DFT results

Formula  Symmetry  Case  Method  Remark  Result
barium yttrium oxide  No. 227  neutral Y_i, 28-atom cell  HISS  doubtful  total spin magnetic moment of the cell 0.500 μB; largest atomic spin magnetic moment 0.037 μB
MoPd6Al  No. 123  Sn_Al, 1 in 4  DFT-PBEsol  doubtful  total spin magnetic moment of the cell 2.395 μB
Sr4IrO6  R-3c  Sn substituting for Ir, 1 in 4  optB88-vdW  -  total spin magnetic moment of the cell 2.999 μB; largest atomic spin magnetic moment 0.650 μB
MgMnC2O6  No. 148  neutral V_C, 40-atom cell  DFT-r2SCAN  -  total spin magnetic moment of the cell 16 μB; largest atomic spin magnetic moment 4.341 μB